Simulation summary

PET-MAD-S 1.6 (machine-learned potential) gives hcp Sc (P63/mmc) a lowest zone-centre optic mode frequency (negative when imaginary) of 145.4 cm⁻¹.
PBEsol gives γ-titanium aluminide (biaxially strained by +1.2% in the (100) plane) a lowest zone-centre optic mode frequency (negative when imaginary) of 260.9 cm⁻¹.
PBE+D3(BJ) gives 1T-HfS2 (P-3m1) (+3% biaxial strain in the (0001) plane, other dimensions held) a lowest zone-centre optic mode frequency (negative when imaginary) of 141.6 cm⁻¹, a ⟨ε∞⟩ of 8.191 and a mean long-wavelength refractive index of 2.862. Experimentally, unstrained HfS2 (CdI2 type, P-3m1) has an electronic permittivity of 5.3 (in the basal plane, 298 K, infrared reflectance). Experimentally, unstrained HfS2 (P-3m1) has a refractive index of 2.49.
MACE-MPA-0 (machine-learned potential) gives La2FeTiO6 (Fm-3m) a lowest zone-centre optic mode frequency (negative when imaginary) of -235.8 cm⁻¹.
LDA gives SnSi3 (P3m1, No. 156) (+3.6% [1-100] uniaxial strain) a lowest zone-centre optic mode frequency (negative when imaginary) of 70.50 cm⁻¹.
PET-MAD-S 1.6 (machine-learned potential) predicts that Ta4WZr2C7 (Cm, No. 8) has a lowest zone-centre optic mode frequency (negative when imaginary) of 58.41 cm⁻¹.
MACE-MPA-0 (machine-learned potential) predicts that HfTiS4 (Cmmm, No. 65) has a lowest zone-centre optic mode frequency (negative when imaginary) of 64.13 cm⁻¹.
GFN1-xTB (tight binding) gives In4PAs2Sb (Pmm2, No. 25) a lowest zone-centre optic mode frequency (negative when imaginary) of -29.49 cm⁻¹.
CHGNet 0.3.0 (machine-learned potential) predicts that PrLiOS (P4/nmm, No. 129) has a lowest zone-centre optic mode frequency (negative when imaginary) of 71.76 cm⁻¹.
PET-MAD-S 1.6 (machine-learned potential) gives Li2PdCd (Fm-3m) a lowest zone-centre optic mode frequency (negative when imaginary) of 96.78 cm⁻¹.
PBEsol gives gallium nitride (GaN) (12 GPa) a lowest zone-centre optic mode frequency (negative when imaginary) of 131.4 cm⁻¹, a ⟨ε∞⟩ of 5.555, a mean long-wavelength refractive index of 2.357 and a Δn (ne − no) of 0.036. When GaN (hexagonal, P63mc) at ambient pressure is measured, the electronic permittivity is 5.35 (298 K). When GaN (wurtzite, P63mc) at ambient pressure is measured, the refractive index is 2.4 (at 555 nm, 300 K).
MACE-MPA-0 (machine-learned potential) gives HfTa2NbN4 (P2/m, No. 10) a lowest zone-centre optic mode frequency (negative when imaginary) of -130.3 cm⁻¹.